Simulation summary

Crystal	Space group	Theory	Remark	Energy of mixing ΔE_mix (reference states: RuSe2 and OsSe2, both in space group Pa-3) [meV per atom]
Os3 Ru1 Se8	R-3	mBEEF	doubtful: it includes the strain energy of another functional's geometry	-1.050